Calculated properties

LaAlTa2O8 in Cmmm
functional: GW (G₀W₀@PBE)
theoretical band gap: 4.26 eV

AuI in C2/m
functional: evGW0@r²SCAN
theoretical band gap: 2.22 eV

In2TaNbO8 in P2
functional: PBEsol+DMFT
theoretical band gap: 4.70 eV

Sn₂Li₂TlCsS₄ in Cm
functional: HSE06
remark: doubtful: it relaxed to a cell whose proportions differ from the given one's by over 8%
theoretical band gap: 1.97 eV

MgBi2Te4 in R-3m
functional: DD-RSH-CAM
theoretical band gap: 1.12 eV

Ba3P2O8 in R-3m
functional: WC
theoretical band gap: 5.20 eV

ordered Mg₀.₂Cd₀.₈Se₀.₆S₀.₄ in C2
functional: evGW0@PBEsol
theoretical band gap: 1.98 eV

Al₂Se₃ in Imm2
functional: DSH
theoretical band gap: 2.96 eV
experimental value: Al2Se3 (α): band gap 3.1 eV

Li2TlCl3 in Immm
functional: PBEsol
theoretical band gap: 3.48 eV

BTe in R3m
functional: GW (G₀W₀@r²SCAN)
theoretical band gap: 2.17 eV

AlGaBSb₃ in Imm2
functional: HSE06
theoretical band gap: 0.56 eV

CoIn2 in I4/mcm
functional: vdW-DF-cx
theoretical band gap: 0.00 eV

ZnMg₂O₃ in P4/nmm
functional: TASK
theoretical band gap: 3.91 eV

CsYSnCl6 in P312, -2.25% biaxial strain in the (0001) plane
functional: DD-RSH-CAM
theoretical band gap: 6.47 eV

LiAgB2S4 in I-4
functional: revTPSS
theoretical band gap: 2.04 eV

PtNiZn₂Y₂Ge₄ in C222
functional: HSE03
theoretical band gap: 0.00 eV

Pt5Au in P4/mmm
functional: HSEsol
theoretical band gap: 0.00 eV

ordered In₀.₂₅Ga₀.₇₅Sb in Cm
functional: r2SCAN
remark: doubtful: the gap is so narrow that the bands may be crossed or inverted
theoretical band gap: 0.08 eV
experimental value: In0.25Ga0.75Sb (alloy, F-43m): band gap 0.5 eV (polycrystal, 300 K, electrical and optical)

Mg₂SrN₂ in P3̄m1, +0.75% uniaxial strain parallel to [11̄00]
functional: MN12-SX
theoretical band gap: 3.07 eV

Al₃YN₄ in I4̄2m
functional: HSE06
theoretical band gap: 3.72 eV

Zr5MoN6 in P-6m2
functional: HSE06
theoretical band gap: 0.00 eV

ordered HgBeS₀.₅Se₁.₅ in P3m1, lattice fixed to that of Cd₂Be₂SSe₃
functional: HSE06
theoretical band gap: 1.01 eV

ZnYAlCa in P4mm
functional: PBEsol
theoretical band gap: 0.00 eV

Zn₃PbS₂Se₂ in Cmm2
functional: HSE06
theoretical band gap: 1.57 eV